First-principles data

r2SCAN+rVV10 run on GaAl₂MoTe₆ (C2/m) finished: formation energy = -0.34 eV per atom
r2SCAN meta-GGA run on CaCu5-type LaCo₅ (P6/mmm) finished: formation energy = 0.04 eV per atom
r2SCAN+rVV10 run on Ru3AlSb4 (P4/nmm) finished: formation energy = -0.19 eV per atom
r2SCAN+rVV10 run on AlTaWO7 (P21/c), no spin finished: formation energy = -2.86 eV per atom
GGA-PBEsol run on Cr₂TiNb₁₆VO₁₄ (P4/mmm) finished: formation energy = -1.73 eV per atom
r2SCAN meta-GGA run on Ti₃NbO₈ (P2/m) finished: formation energy = -3.18 eV per atom
r2SCAN meta-GGA run on ScTiPt₂ (Cmcm) finished: formation energy = -1.15 eV per atom
r2SCAN meta-GGA run on Ti₆Ge (P6̄m2) finished: formation energy = -0.23 eV per atom
r2SCAN meta-GGA run on VCu (Cmme) finished: formation energy = 0.02 eV per atom
r2SCAN+U run on Ca₄MgO₅ (C2/m) finished: formation energy = -3.18 eV per atom
r2SCAN+U run on CuZnO₂ (C2/m) finished: formation energy = -1.18 eV per atom
r2SCAN meta-GGA run on Hf₂SiN₄ (P4̄m2) finished: formation energy = -1.54 eV per atom
r2SCAN meta-GGA run on MgCuZn₃ (P3m1) finished: formation energy = -0.13 eV per atom
r2SCAN meta-GGA run on Nb3V2Ge (Fd-3m) finished: formation energy = -0.17 eV per atom
r2SCAN+rVV10 run on Cu₄AuPO₄ (P1̄) finished: formation energy = -1.08 eV per atom
r2SCAN meta-GGA run on Hf₃WN₆ (P2₁/c), no spin finished: formation energy = -1.33 eV per atom
HSEsol run on RbAuCl₃ (I4/mmm) finished: formation energy = -1.09 eV per atom
HSE06 hybrid DFT run on CaSc₂O₄ (Pnma) finished: formation energy = -3.53 eV per atom
r2SCAN meta-GGA run on Cu₂HfO₅ (C2/m) finished: formation energy = -1.59 eV per atom
r2SCAN meta-GGA run on Fe₇Rh₄Ga (P3̄m1) finished: formation energy = -0.29 eV per atom
r2SCAN meta-GGA run on Sc₂WN₄ (P3̄m1) finished: formation energy = -1.37 eV per atom
r2SCAN meta-GGA run on MgCo₂Be₈Si (P3m1) finished: formation energy = -0.15 eV per atom
r2SCAN meta-GGA run on CoNi₂Ge₂ (P2₁/m) finished: formation energy = -0.18 eV per atom
r2SCAN meta-GGA run on Li₂Zn₃P₂H₂ (P2₁) finished: formation energy = -0.40 eV per atom